First-principles data

compound, space group, theory, remark, mixing enthalpy with respect to P4/nmm SnO and P4/nmm GeO [meV/atom]
ordered Sn0.75Ge0.25O, "I4mm, no. 107", r2SCAN+rVV10, doubtful: the cell and its end members may not have kept one structure, 7.028